r2SCAN+SOC predicts that Ge substituting for Ir in Nb3Ir in Pm-3n (1 in 8) has a density of states within about 0.4 eV of the Fermi energy of 0.698 states/eV per atom.
GGA-PBEsol gives Sc_Ge in Y5Ge3 in P63/mcm, hexagonal (8.33% Sc) a density of states within about 0.4 eV of the Fermi energy of 0.822 states/eV per atom.
r2SCAN+D3(BJ)-ATM predicts that Zr_Nb (next to 4 Nb and 12 V) in MoV8Nb3 in P3m1, trigonal (1 in 9) has a density of states within about 0.4 eV of the Fermi energy of 0.886 states/eV per atom.
r2SCAN+SOC predicts that K_Ta in WC-type tantalum nitride (1 in 18) has a density of states within about 0.4 eV of the Fermi energy of 0.243 states/eV per atom.
GGA-PBEsol gives Nb_Ti in RuTiSi in Pnma, orthorhombic (1 in 8) a density of states within about 0.4 eV of the Fermi energy of 0.606 states/eV per atom.
r2SCAN meta-GGA predicts that TlAgS2 in C2/m, monoclinic has a density of states within about 0.4 eV of the Fermi energy of 0.397 states/eV per atom.
DFT-LDA predicts that neutral Ga_Ti in Ga3Co2Ti3 in P31m, trigonal (24-atom cell) has a density of states within about 0.4 eV of the Fermi energy of 0.630 states/eV per atom.
BEEF-vdW gives La_Ti (7-fold site) in Ti5Se4 in I4/m, tetragonal (20% La) a density of states within about 0.4 eV of the Fermi energy of 0.959 states/eV per atom.